Simulation summary

formula	space group	method	remark	result
orthorhombic La$_2$Ga$_2$Si (010)	Cmcm, no. 63	r²SCAN+rVV10	-	specific surface energy 0.73 J/m^2
orthorhombic ordered Ta$_{0.2}$Nb$_{0.8}$C	Immm, no. 71	DFT-r2SCAN	-	elongation of the Wulff shape 1; flatness of the Wulff construction 1.007; Wulff-averaged surface energy 1.60 J/m^2; formation energy E$_f$ of 5 nm NPs -0.482 eV atom⁻¹; Wulff shape sphericity Ψ 0.81
monoclinic ordered Mg$_{0.75}$Zn$_{0.25}$O	Cm, no. 8	DFT-r2SCAN	-	E$_f$ -2.56 eV atom⁻¹
tetragonal Ga$_3$(BN$_4$O$_{12}$)(NO$_2$)$_4$(NO$_3$)$_{12}$ (110)	I$\bar{4}$, no. 82	r²SCAN+rVV10	-	specific surface energy 0.18 J/m^2
monoclinic Ta$_5$W	C2/m, no. 12	DFT-PBEsol	-	total magnetic moment per atom 0.00 μB per atom
orthorhombic W$_2$NiB$_2$ (112)	Immm, no. 71	RPBE	-	DFT-RPBE adsorption energy E$_{ads}$ of H -0.66 eV
tetragonal ZrIr$_2$Si$_2$ (112)	I4/mmm, no. 139	the study of adsorption in HSE06+D4 (starting from r²SCAN's structures)	-	energy change on hydrogen adsorption using the HSE06 hybrid functional with Grimme's D4 dispersion -0.827 eV
orthorhombic GdNi$_2$Sn (001)	Pmma, no. 51	RPBE	-	energy of adsorption of COOH (GGA-RPBE) -0.61 eV; energy of adsorption of HCOO (GGA-RPBE) -2.09 eV; difference in adsorption energies ΔΔE_ads(COOH − HCOO) at the RPBE level 1.484 eV
triclinic Fe$_7$Si$_4$O$_{16}$	P1, no. 1	r²SCAN+U	-	shear modulus μ 54 GPa; Young's modulus 142 GPa
trigonal Mg$_2$ZnP$_2$	P3m1, no. 156	DFT-HSE06	-	theoretical E$_g$^dir 2.22 eV
rhombohedral Ca$_4$Ag$_3$In	R$\bar{3}$m, no. 166	DFT (LDA)	-	mean atomic volume 23.6 Å3/atom
monoclinic K$_2$ZrGe$_2$O$_7$	C2/c, no. 15	DFT-HSE06	-	theoretical E$_g$^dir 5.97 eV; theoretical energy gap including spin-orbit interaction 5.94 eV
tetragonal BaAg$_4$Te$_3$	P4/mmm, no. 123	r²SCAN+rVV10	-	incompressibility 49 GPa
monoclinic CrTiTe$_4$	C2/m, no. 12	r²SCAN+rVV10	the magnetic order is undecided	maximum local moment m$_{max}$ 2.96 μ_B; volume magnetization μ$_{0M}$ 0.19 T; magnitude of the spin polarisation of the Fermi-level density of states 34 %; E(lowest non-FM order) − E(FM) 2 meV per magnetic atom
MnSnI4	P2/c	r²SCAN+rVV10	-	exfoliation energy 12.4 meV Å⁻²; non-dispersion part of the exfoliation energy 2.05 meV Å⁻²
rhombohedral Sc$_2$GeSe (10$\bar{1}$4)	R$\bar{3}$m, no. 166	r²SCAN+rVV10	-	specific surface energy 0.90 J/m^2